Calculated properties

DFT (r2SCAN) predicts that Bi2(SO3)(SO4)2 (Cc) has a net magnetization of 0.00 μB/atom.
DFT (r2SCAN) gives the (11-20) surface of Sn3BN3 (P63/m) a surface energy γ of 0.48 J/m².
r2SCAN with spin-orbit coupling predicts that rock salt MgSe has a linear spin-splitting coefficient at the conduction band minimum (r2SCAN) of 0.00 eV Å, a relative weight of the Rashba component in the r2SCAN conduction-band-edge spin texture of 0.00 % and a valley splitting Δv of the valence band edge at the r²SCAN level of 0.000 meV.
DFT (r2SCAN) gives LiBTeO5 (P2_1/c) a bulk elastic modulus of 137 GPa.